tetragonal aluminum telluride Al2Te3 in I4_1md, +2.4% uniaxial strain along [110] by GLLB-SC -> computed smallest direct gap 3.149 eV [experimental value: unstrained Al2Te3 (hexagonal, P63mc): band gap = 2.3 eV]
Pb2Zn2SeTe3 in P3m1 by PBEsol+D3(BJ) -> computed smallest direct gap 1.160 eV